At the PBEsol level, antimony at the silicon position in MnP-type NiSi (space group Pnma) (remark: not checked against measurements) shows a V_rel of 10.0 Å³, a formation energy sensitivity to equibiaxial tensile strain in the (001) plane, ∂E_form/∂ε of -146 meV/% and a strain derivative of the defect formation energy under uniaxial tension along [100] of -38 meV/%.
According to HSE06, interstitial oxygen in zinc-blende SZn (in the lowest-lying minimum on its diffusion path) (remark: not checked against measurements) has a defect relaxation volume for q = 0 of 12.0 Å³.
According to r2SCAN, zinc at the titanium position in cubic CTi (remark: not checked against measurements) has a V_rel of 1.9 Å³, a formation energy sensitivity to equibiaxial tensile strain in the (001) plane, ∂E_form/∂ε of -46 meV/% and a strain derivative of the defect formation energy under uniaxial tension along [100] of -18 meV/%.
According to r2SCAN, W on Ti's site in Al3Ti (space group I4/mmm) (D022 structure) has a relaxation volume in a 256-site supercell of -5.0 Å³, a nearest defect atom–Al distance of 2.69 Å and a Bader charge of the W defect atom of -3.15 e.
At the r2SCAN level, Ni on Au's site in Au (space group Fm-3m) shows a relaxation volume in a 216-site supercell of -6.8 Å³, a nearest defect atom–Au distance of 2.85 Å and a Bader charge of the Ni defect atom of 0.39 e.
According to DD-r2SCAN, interstitial oxygen in beta-N4Si3 (space group P6_3/m) (lowest-energy configuration for each charge state) (remark: a doubtful state; not checked against measurements) has a defect relaxation volume in charge state -2 at EF = E_VBM of 3.7 Å³, a relaxation volume of the defect with charge -2, electron chemical potential at the CBM of -0.8 Å³, a gradient of formation energy against tensile biaxial strain, (001) plane, charge -2, p-type limit (EF at VBM) of -141 meV/%, a dE_f/dε for uniaxial stress ∥ [100] (ε > 0 in tension, q = -2, EF = E_VBM, min. over orientations) of -148 meV/% and an upper limit over orientations of the formation energy vs. tensile strain slope, uniaxial stress along [100], charge -2, Fermi energy at the valence band edge of 73 meV/%.
At the r2SCAN level, interstitial oxygen in zinc-blende GaP (in the lowest-lying minimum on its diffusion path) (remark: not checked against measurements) shows a defect relaxation volume for q = 0 of 12.5 Å³.
At the r2SCAN level, the bound O–vacancy pair, with the vacancy on the Al site, in intermetallic CuAl2 (space group I4/mcm) (O coordinated by 3 Al) (remark: rough, from a coarse k-mesh) shows a V_rel of 1.1 Å³.
According to DD-r2SCAN, a vacancy–fluorine defect pair (V_O–F_O) in β-Ga2O3 (lowest-energy configuration for each charge state) (remark: not checked against measurements) has a defect relaxation volume in charge state +1 at EF = E_VBM of -2.0 Å³, a relaxation volume of the defect with charge +1, electron chemical potential at the CBM of 5.2 Å³, a gradient of formation energy against tensile biaxial strain, (001) plane, charge +1, p-type limit (EF at VBM) of 105 meV/% and a dE_f/dε (uniaxial stress ∥ [100], tensile ε > 0, q = +1, EF = E_VBM) of -32 meV/%.
At the PBEsol level, a vacancy–copper defect pair (V_Co–Cu_Co) in fluorite-type CoSi2 (in the lowest-lying minimum on its diffusion path) (remark: a rival form or path lies close; not checked against measurements) shows a V_rel of -1.4 Å³.
According to HSE06, a vacancy of C in 4H-SiC (space group P63mc) (in its lowest form at each charge) (remark: not checked against measurements) has a defect relaxation volume in charge state +1 at EF = E_VBM of -1.2 Å³, a relaxation volume of the defect with charge +1, electron chemical potential at the CBM of -0.9 Å³, a gradient of formation energy against tensile biaxial strain, (001) plane, charge +1, p-type limit (EF at VBM) of 26 meV/%, a dE_f/dε for uniaxial stress ∥ [100] (ε > 0 in tension, q = +1, EF = E_VBM, min. over orientations) of -15 meV/% and an upper limit over orientations of the formation energy vs. tensile strain slope, uniaxial stress along [100], charge +1, Fermi energy at the valence band edge of 60 meV/%.
According to DD-r2SCAN, a boron–arsenic defect pair (B_Si–As_Si) in low quartz (O2Si) (lowest-energy configuration for each charge state) (remark: not checked against measurements) has a defect relaxation volume in charge state +1 at EF = E_VBM of -21.4 Å³ and a relaxation volume of the defect with charge +1, electron chemical potential at the CBM of -0.7 Å³.
According to HSE06, gold at the aluminum position in sapphire (Al2O3) (lowest-energy configuration for each charge state) (remark: not checked against measurements) has a defect relaxation volume in charge state -1 at EF = E_VBM of 13.6 Å³ and a relaxation volume of the defect with charge -1, electron chemical potential at the CBM of 5.4 Å³.
At the DD-r2SCAN level, a vacancy–boron defect pair (V_Mg–B_Mg) in B1 MgO (lowest-energy configuration for each charge state) (remark: not checked against measurements) shows a defect relaxation volume for q = 0 of 1.3 Å³.
At the r2SCAN level, interstitial nitrogen in zinc-blende Si0.5Ge0.5 (ordered alloy, lowest-energy configuration along the migration path) (remark: not checked against measurements) shows a defect relaxation volume in charge state -1 at EF = E_VBM of 7.1 Å³ and a relaxation volume of the defect with charge -1, electron chemical potential at the CBM of 9.9 Å³.
According to r2SCAN, a substitutional zinc impurity in Mo (space group Im-3m) has a relaxation volume in a 216-site supercell of -1.8 Å³, a nearest defect atom–Mo distance of 2.76 Å and a Bader charge of the Zn defect atom of -0.14 e.